Computed values

| Crystal | Symmetry | Theory | Formation energy [eV atom⁻¹] | measured |
|---|---|---|---|---|
| NbTiHf2C4 | #10 | r²SCAN | -0.95 | - |
| Ta3MgBa3KN8 | #14 | r²SCAN | -1.25 | - |
| AlCu8Pt16Lu7 | #123 | r²SCAN | -0.90 | - |
| AlGa3Nd4Sr4O16 | #1 | rev-vdW-DF2 | -2.97 | - |
| Al2Tl4SiTe2S5 | #2 | r²SCAN+rVV10 | -0.74 | - |
| CdHf | #63 | PBEsol | 0.00 | - |
| BiTi2O | #71 | r²SCAN | -1.36 | - |
| ordered Hf0.875Ti0.125O2 | #1 | r²SCAN | -3.70 | - |
| Sn4ZrMg3I18 | #143 | HSE06 | -0.87 | - |
| PdTeO3 | #11 | optB88-vdW | -0.88 | - |
| Sr21B6N20 | #6 | r²SCAN | -1.00 | - |
| beta-indium monoselenide | #194 | vdW-DF3-opt2 | -0.48 | InSe (phase not stated): formation enthalpy = -28 kcal/mol, or -0.607 eV/atom (298 K) |
| Hf2GeO6 | #15 | PBE0 | -2.98 | - |
| PtAgO3 | #12 | r²SCAN | -0.32 | - |
| Ta12TlS8 | #5 | r²SCAN | -0.81 | - |
| Au2Ac | #191 | r²SCAN+rVV10 | -0.89 | - |
| LaGe3 | #63 | r²SCAN | -0.49 | - |
| AcZr2N3 | P-3m1 | r²SCAN | -1.68 | - |
| tolbachite (CuCl2) | C2/m | HSE06+D3 | -0.73 | formation enthalpy = -0.753 eV/atom (298 K) |
| PdHg2Ag2F18 | #147 | HSEsol | -0.98 | - |
| Cr2TaC2As | #194 | r²SCAN | -0.34 | - |
| Cd2Ca5O7 | #166 | r²SCAN+rVV10 | -2.73 | - |
| NbTi3C4 | #221 | r²SCAN | -0.92 | - |
| PbBi4Ge5O18 | P1 | r²SCANh | -1.52 | - |
| Sc5CdN5 | #123 | r²SCAN | -1.86 | - |
| Ta2MnCu3K6Se4S8 | #70 | r²SCANh | -1.13 | - |
| Sc4SeS4 | C2/m | r²SCAN | -2.12 | - |
| Zn2BaO3 | #71 | r²SCAN | -2.03 | - |
| Zr8Ni9Sn8 | F-43m | r²SCAN | -0.69 | - |
| Ga2Zr9C6 | #164 | r²SCAN | -0.89 | - |
| C8O15S | #4 | r²SCAN+rVV10 | -1.27 | - |
| Hf4As8O27 | #1 | r²SCAN | -2.06 | - |